Calculations on the (101) surface of Ta5Rh4Pt (space group P4/mmm) (11.2 Å film) with HISS yield a workfunction of 4.04 eV.
Calculations on Rb2InGaAs2O (space group #8) with PBEsol (remark: doubtful) yield a m_h* (harmonic average over directions) of 0.326 m_e.
With PBEsol, we obtain for Mn substituting for Sn in IrSn2 (space group Fm-3m) (1 in 16) a density of states within about 0.4 eV of the Fermi energy of 0.470 states/eV per atom, a near-E_F spin polarization of 3.66 %, a total spin moment per cell of 3.336 μ_B and a maximum local spin moment of 3.679 μ_B.
Calculations on the (0 0 1) surface of Rh6Zn5B (rhodium zinc boride) (space group #71) (film thickness 6.1 Å) with HSE06 yield a workfunction of 4.72 eV.
With HSEsol, we obtain for Gd2CuO4 (gadolinium copper oxide) (space group #139) a net magnetization of 2.14 μB per atom.
With r2SCAN, we obtain for MoAlSb (space group I4mm) a density of states within about 0.2 eV of the Fermi energy of 0.090 states/eV per atom.
With r2SCAN, we obtain for the neutral point defect Ta_Ni in intermetallic TaNi3 (space group #223) (Ni-rich case, periodic cell with 32 atoms) a defect formation enthalpy ΔH_f of 2.24 eV.
Calculations on the point defect Au_Pd (site 2 of 3) in La2Pd4BiSb3 (lanthanum palladium bismuth antimonide) (space group #115) (substituted fraction x = 1/16) with PBEsol yield an energy of substitution of 0.67 eV.